According to HSE06, the Ca_Al defect in InAlP2 [P-4m2] (remark: this charge state isn't settled) has a closest calcium–phosphorus distance, charge state -1 of 2.70 Å and a displacement of Ca from the lattice site in charge state -1 of 0.02 Å.

At the r2SCAN level, the Ca_B defect in zincblende BP shows a closest calcium–phosphorus distance, charge state +1 of 2.37 Å, a displacement of Ca from the lattice site in charge state +1 of 0.85 Å, a closest calcium–phosphorus distance, charge state 0 of 2.40 Å, a displacement of Ca from the lattice site in charge state 0 of 0.84 Å, a closest calcium–phosphorus distance, charge state -1 of 2.45 Å and a displacement of Ca from the lattice site in charge state -1 of 0.84 Å.